According to r2SCAN meta-GGA, GaHf$_{6}$N$_{3}$ (P2$_{1}$/m, #11) has a formation enthalpy of -1.26 eV per atom.
According to HSE06 hybrid DFT, Sn$_{2}$GeO$_{6}$ (P$\bar{4}$2$_{1}$m, #113) has a formation enthalpy of -1.65 eV per atom.
At the r2SCAN+rVV10 level, LiMg2InTe4 (Pmn21) shows a formation enthalpy of -0.88 eV per atom.
According to r2SCAN meta-GGA, GeO$_{2}$ (Pnma, #62) has a net spin moment of 0.00 μB/atom.
At the r2SCAN meta-GGA level, a (10$\bar{1}$0)-oriented surface of Tl$_{2}$WO$_{6}$ (P321, #150) shows a surface energy γ of 0.84 J m-2.
According to r2SCAN+rVV10 (on a learned potential's structures, which DFT didn't relax again where its forces were small, with any size correction from that potential's own relaxations), Cs2AgNdCl6 (Fm-3m) has a Cl vacancy migration barrier along the lowest-energy path of 0.59 eV.
According to G₀W₀@r2SCAN, BiMoO$_{4}$Cl (C2/m, #12) has a theoretical G₀W₀ quasiparticle band gap of 2.68 eV.
At the r2SCAN meta-GGA level, the (100) surface of LuAlO3 (Pnma) (against: InP) (remark: about 0.6 eV less on a face of like energy) shows a semi-local DFT ionization potential (IP) of 7.08 eV and a semi-local DFT electron affinity (EA) of 0.33 eV.